DFT results

crystal	symmetry	case	theory	WF [eV]
YFe4P12	Im-3	(100) surface, ending in YP4 over 4 P	DFT-r2SCAN	4.54
Tb<sub>6</sub>FeBi<sub>2</sub> (0001) surface	P-62m	Tb<sub>3</sub>Bi<sub>2</sub>-terminated, with Tb<sub>3</sub>Fe beneath	r²SCAN+rVV10	3.35
Ca<sub>5</sub>Ag<sub>3</sub> (110) surface	I4/mcm	Ag-terminated, with Ca<sub>4</sub>Ag<sub>2</sub> beneath	DFT-r2SCAN	3.28
Ti3Al	P63/mmc	(0001) surface, ending in Ti3Al over Ti3Al	DFT-r2SCAN	4.31
BaScO<sub>3</sub> (100) surface	Pm-3m	ScO<sub>2</sub>-terminated, with BaO beneath	DFT-r2SCAN	6.05
ZrMnIr (011) surface	Imma	terminated by 0.75 Zr (out of Zr), with Ir beneath	DFT-r2SCAN	4.06
Rh<sub>2</sub>Sn (100) surface	Pnma	Rh-terminated, with Rh beneath	DFT-r2SCAN	4.40
CaPtSi (100) surface	P2<sub>1</sub>/c	Ca-terminated, with Si beneath	DFT-r2SCAN	2.80